Calculated properties

Crystal; Space group; Method; Cell volume per atom [Å3/atom]
As2 B1 Hf3 Mo3; P-62m; DFT (r2SCAN); 16
Br1 La1 S1; P2₁/c; r2SCAN+D4; 30